First-principles data

gaseous TaH2F3, name: trifluorodihydridotantalum
functional: binary-encounter-Bethe (BEB) theory on Hartree-Fock orbitals with an ωB97M-V threshold
remark: not checked against measurements; Hartree-Fock's electronic state may differ from DFT's
total ionisation cross section σ_ion for 15 eV electrons: 0.310 Å²
total ionisation cross section σ_ion for 20 eV electrons: 1.23 Å²
total ionisation cross section σ_ion for 30 eV electrons: 3.54 Å²
total ionisation cross section σ_ion for 50 eV electrons: 5.78 Å²
total ionisation cross section σ_ion for 70 eV electrons: 6.69 Å²
total ionisation cross section σ_ion for 100 eV electrons: 7.06 Å²